First-principles data

1. SrMg6Al2 in R-3m, (10-11) surface: r2SCAN+rVV10 surface energy per unit area 0.70 J m-2
2. beta-gallium(III) selenide in Cc, (13-3)-oriented surface: r²SCAN surface energy per unit area 0.46 J m-2
3. orthorhombic TaNd3O7 in C2221, (110)-oriented surface: r²SCAN surface energy per unit area 1.12 J m-2
4. rhombohedral OsTi3Zr2 in R-3m, (21-31)-oriented surface: r²SCAN surface energy per unit area 2.33 J m-2
5. monoclinic V3InO9 in C2/c, (11-2)-oriented surface: r²SCAN (remark: perhaps lowered by a distortion) surface energy per unit area 0.75 J m-2
6. cubic MoNb in Pm-3m, (110)-oriented surface: r²SCAN surface energy per unit area 2.76 J m-2
7. rhombohedral Co17Y2, (01-11)-oriented surface: r²SCAN surface energy per unit area 2.21 J m-2
8. monoclinic K3S2H in P21/c, (021)-oriented surface: r2SCAN+rVV10 (remark: perhaps lowered by a distortion) surface energy per unit area 0.34 J m-2